Computed values

Q: What does RPBE give for substitutional Sb at a Si site of the coincidence interface joining Si-terminated NiSi2(111) to N-terminated TiN(111) (one solute atom per 0.88 nm², matched at 7:12 surface cells, rotated by 10.9°, TiN strained by -2.8% and -2.8%) (remark: not checked against measurements; an idealized interface, with no sites tried inside the TiN)?
A: The segregation energy from a substitutional site in bulk NiSi2 (negative if bound) (most stable site) is -1.16 eV.

Q: What does r2SCAN meta-GGA give for Cu substituting for Si at the Σ5 (210)[001] symmetric tilt grain boundary in fluorite NiSi2 (substituting for Si 0.2 Å from the boundary plane, one solute atom per 1.30 nm²) (remark: not checked against measurements)?
A: The segregation energy from a substitutional site in bulk NiSi2 (negative if bound) is 0.09 eV.

Task: estimate the r2SCAN meta-GGA result for Si-site Al at the coincidence heterointerface of NiSi2(111) and cubic (3C) SiC(111) with both surfaces terminated by Si (substituting for Si 2.6 Å from the interface plane, one solute atom per 1.13 nm², matched at 9:13 surface cells, rotated by 13.9°, SiC strained by 2.9% and 2.9%) (remark: not checked against measurements; an idealized interface, with no sites tried inside the SiC).
Answer: segregation energy from a substitutional site in bulk NiSi2 (negative if bound) 0.33 eV

Task: estimate the r2SCAN meta-GGA result for Cl substituting for Ni at the coincidence interface of Si-terminated NiSi2(111) with O-terminated α-quartz SiO2(0001) (one solute atom per 0.88 nm², matched at 7:4 surface cells, rotated by 19.1°, SiO2 strained by 2.4% and 2.4%) (remark: not checked against measurements; an idealized interface, with no sites tried inside the SiO2; the partner has distorted; the solute relaxes over 1 Å off that site).
Answer: segregation energy from a substitutional site in bulk NiSi2 (negative if bound) (most stable site) -6.00 eV